DFT results

Task: estimate the MACE-MPA-0+D3(BJ) (machine-learned potential) result for SrBi2S4 (Cmcm, #63).
Answer: Θ_D (elastic) 226.1 K

Q: What does HSE06 give for TaAu (P4/mmm, #123)?
A: The Θ_D (elastic) is 278.9 K.

Task: estimate the r2SCAN result for Mg3Zn4Se7 (R3m, #160).
Answer: Θ_D (elastic) 265.7 K

As measured, Al (fcc, Fm-3m) has a Debye temperature of 395 K.
Task: estimate the EAM (force field) result for hcp aluminum (P6_3/mmc, #194).
Answer: Θ_D (elastic) 448.7 K

Q: What does PBEsol give for ULa2O6 (P-3m1, #164)?
A: The Θ_D (elastic) is 358.3 K.

Q: What does PBEsol give for SrAuO2 (R-3m, #166)?
A: The Θ_D (elastic) is 182.8 K.

Task: estimate the r2SCAN result for LuOH (R-3m, #166).
Answer: Θ_D (elastic) 378.9 K

Experiment gives Co (Fm-3m) a Debye temperature of 410 K (cubic).
Q: What does LDA give for beta-cobalt?
A: The Θ_D (elastic) is 553.8 K.

Q: What does r2SCAN give for AuCu2Al (P4/mmm, #123)?
A: The Θ_D (elastic) is 301.1 K.

Task: estimate the r2SCAN result for Nb3Hf2Ta3C8 (P2/m, #10).
Answer: Θ_D (elastic) 641.9 K

Task: estimate the PBEsol result for Zn4MnSe4Te (I-4, #82).
Answer: Θ_D (elastic) 244.2 K

Q: What does r2SCAN give for In3AlP2As2 (P3m1, #156)?
A: The Θ_D (elastic) is 300.6 K.

Q: What does PBEsol give for MgScHf (I4mm, #107)?
A: The Θ_D (elastic) is 296.9 K.

Q: What does PBEsol give for Sr4Ag3Ga (Pmm2) (on the lattice of Sr4Zn3Ga)?
A: The Θ_D (elastic) is 146.8 K.

Task: estimate the PBEsol result for Cr5Ru3 (Cmmm, #65) (on the lattice of Cr5Fe3).
Answer: Θ_D (elastic) 542.6 K

Task: estimate the rVV10 result for BiSb3P4O4 (P1).
Answer: Θ_D (elastic) 176.9 K and reciprocal of the direction-averaged inverse hole effective mass 0.310 m₀

Q: What does r2SCAN give for ScIrCoSn (F-43m, #216)?
A: The Θ_D (elastic) is 347.3 K.

Q: What does HSE06 give for Ta2CrCu (P4/mmm, #123)?
A: The Θ_D (elastic) is 271.6 K.

Task: estimate the r2SCAN result for HfTiAg (I4mm).
Answer: Θ_D (elastic) 294.9 K

Q: What does r2SCAN give for Y5TiZn6 (Immm, #71)?
A: The Θ_D (elastic) is 309.7 K.

Task: estimate the r2SCAN result for Au2In2S3Te (C2, #5).
Answer: Θ_D (elastic) 152.2 K

Task: estimate the SevenNet-l3i5 (machine-learned potential) result for HfZr2Pt2NiAl3 (Cm, #8).
Answer: Θ_D (elastic) 200.2 K

Task: estimate the PBEsol result for K2Li2HfS4 (C2/m).
Answer: Θ_D (elastic) 320.2 K

Q: What does r2SCAN give for Ba4CuPdSi6 (Fmm2)?
A: The Θ_D (elastic) is 305.0 K.

Q: What does PET-OMat-S (machine-learned potential) give for In5N3As2 (C2, #5)?
A: The Θ_D (elastic) is 292.7 K.

Task: estimate the GAM result for Bi2CN2O2 (P6_3/mmc, #194).
Answer: Θ_D (elastic) 239.6 K

Experiment gives MoC (phase not stated) a Debye temperature of 620 K.
Task: estimate the LDA result for WC-type molybdenum monocarbide.
Answer: Θ_D (elastic) 835.2 K

Q: What does BEEF-vdW give for HgTa2O6 (P4_2/mnm, #136)?
A: The Θ_D (elastic) is 362.2 K.

Q: What does r2SCAN give for VPt2Al4 (R-3m, #166) (remark: not the ground state)?
A: The Θ_D (elastic) is 424.9 K.

Task: estimate the PBEsol result for Hf4Fe3Rh (P4/mmm, #123).
Answer: Θ_D (elastic) 303.9 K

Q: What does r2SCAN give for Sr2CdZnO2Se2 (P3m1, #156) (on the lattice of Sr2CdZnO2S2)?
A: The Θ_D (elastic) is 282.3 K.

Q: What does r2SCAN give for LaRhH6 (R-3m, #166)?
A: The Θ_D (elastic) is 445.8 K.